Calculated properties

We ran r2SCAN on Al3 Ir1 V12 [Pmmm, #47] and found that its net spin moment is 0.0 μB/atom.

We ran r²SCAN+U on Ni1 O2 Sb1 [R-3m, #166] and found that its net spin moment is 0.0 μB/atom.

When Au4 Mg1 Mn1 [P4/mmm, #123] is calculated with r2SCAN, the net spin moment is 0.0 μB/atom.

We ran r²SCAN+U on Mn4 O8 Tl1 [C2/m, #12] and found that its net spin moment is 1.0 μB/atom.

We ran r2SCAN on As12 Fe4 Sn1 [Im-3, #204] and found that its net spin moment is 0.0 μB/atom.

We ran r²SCAN+U on La2CuPtO6 [C2/m] and found that its net spin moment is 0.0 μB/atom.

We ran r2SCAN on Al3 Mn1 Y2 [R-3m, #166] and found that its net spin moment is 0.6 μB/atom.

We ran r2SCAN on MgPd12Pt3 [P4/mmm] and found that its net spin moment is 0.2 μB/atom.